Simulation summary

ScNiCr2O6 (space group R3) | MACE-MPA-0 (machine-learned potential) (remark: not the ground state) | lowest ω_opt(Γ) (< 0 if imaginary) 192.6 cm^-1
Ga5AlSb3As3 (space group P3m1) | PET-OMAD-S (machine-learned potential) | lowest ω_opt(Γ) (< 0 if imaginary) 30.43 cm^-1
VS2H (space group R3m, #160) | LDA | lowest ω_opt(Γ) (< 0 if imaginary) 253.8 cm^-1
In3Ga4P3Sb4 (space group R3m, #160) | PET-MAD-S 1.6 (machine-learned potential) | lowest ω_opt(Γ) (< 0 if imaginary) 25.99 cm^-1
Rb2TeCl4Br2 (space group I4/mmm, #139) | PBEsol | lowest ω_opt(Γ) (< 0 if imaginary) -30.53 cm^-1 | average high-frequency dielectric constant 3.683 | isotropically averaged refractive index n(λ → ∞) 1.919 | birefringence (n_e − n_o) 0.117
YFe2C2 (space group I4/mmm, #139) | r2SCAN | lowest ω_opt(Γ) (< 0 if imaginary) 117.8 cm^-1
La3Pd4Cu4 (space group Immm, #71) | SevenNet-0 (machine-learned potential) | lowest ω_opt(Γ) (< 0 if imaginary) 22.43 cm^-1
ordered In0.8Ga0.2P0.8Sb0.2 (space group R3m, #160) | PET-MAD-S 1.6 (machine-learned potential) | lowest ω_opt(Γ) (< 0 if imaginary) 31.44 cm^-1
InGa2AuP4 (space group P-42m, #111) | PET-OMat-S (machine-learned potential) | lowest ω_opt(Γ) (< 0 if imaginary) 57.25 cm^-1
CaLaAuCd (space group F-43m) | r2SCAN | lowest ω_opt(Γ) (< 0 if imaginary) 46.31 cm^-1
ordered Ga2.5Al0.5NSb2 (space group P3m1, #156) | PET-MAD-S 1.6 (machine-learned potential) | lowest ω_opt(Γ) (< 0 if imaginary) -52.48 cm^-1
Cs3TlF4 (space group R3m, #160) | SevenNet-l3i5 (machine-learned potential) | lowest ω_opt(Γ) (< 0 if imaginary) 37.95 cm^-1
Co7Al (space group Fm-3m, #225) | SevenNet-0 (machine-learned potential) | lowest ω_opt(Γ) (< 0 if imaginary) 103.1 cm^-1
calcium tellurate (space group I4_1/a, #88) | PBEsol | lowest ω_opt(Γ) (< 0 if imaginary) 89.23 cm^-1 | average high-frequency dielectric constant 4.093 | isotropically averaged refractive index n(λ → ∞) 2.023 | birefringence (n_e − n_o) 0.014
Nb2W3Mo4 (space group P-3m1) | MACE-MPA-0 (machine-learned potential) | lowest ω_opt(Γ) (< 0 if imaginary) 115.7 cm^-1
BaSrSnS4 (space group I4mm, #107) | SevenNet-l3i5 (machine-learned potential) | lowest ω_opt(Γ) (< 0 if imaginary) -48.91 cm^-1